Computed values

Compound & Symmetry & System & Method & Remark & Highest zone-center phonon [cm-1] \\
\hline
Sc2SiGeSe6 & R3 & - & r²SCAN+D3(BJ) & without LO-TO splitting & 465 \\
Ge5HfN8 & R-3m & - & DFT-r2SCAN & without LO-TO splitting & 857 \\
Sc2TeS & R3m & +2% biaxial strain in the (11-20) plane & PET-OMat-S (machine-learned potential) & without LO-TO splitting & 317 \\
C3S2 & Cmce & at 0.5 GPa & r²SCAN+D3(BJ) & without LO-TO splitting & 2198 \\
Ga$_7$PSb$_6$ & I-4m2, No. 119 & - & DFT-PBEsol & without LO-TO splitting & 304 \\
Ba2PdO4 & Cmmm & - & WC & without LO-TO splitting & 477 \\
CdHg$_2$ZnS$_4$ & Cm, No. 8 & - & DFT-HSE06 & without LO-TO splitting & 310 \\
BiSbAlS4Br & Cm & -2.4% biaxial strain in the (001) plane, other dimensions held & rVV10 & without LO-TO splitting & 328 \\
Al$_3$P$_2$As & P6$_3$mc, No. 186 & - & PET-MAD-S 1.6+D3(BJ) (machine-learned potential) & without LO-TO splitting & 484 \\
MgTiCu$_4$In$_2$ & P4/mmm, No. 123 & - & PET-OMat-S (machine-learned potential) & without LO-TO splitting & 244 \\
NiSn4 & I4/mmm & -2.4% biaxial strain in the (001) plane & DFT-r2SCAN & without LO-TO splitting & 186 \\
In$_2$GaAl$_2$Sb$_5$ & Imm2, No. 44 & - & PET-OMat-S (machine-learned potential) & without LO-TO splitting & 296 \\
NiCu$_7$ & Fm-3m, No. 225 & - & PET-OMat-S (machine-learned potential) & without LO-TO splitting & 260 \\
TaNi2Ga & Fm-3m & - & PET-OMAD-S (machine-learned potential) & without LO-TO splitting & 198 \\
Ba$_2$CaNbO$_6$ & C2/m, No. 12 & -3% uniaxial deformation along [100] & DFT-r2SCAN & without LO-TO splitting & 760 \\
Ta$_2$Al & P-62m, No. 189 & - & EAM (force field) & without LO-TO splitting & 227 \\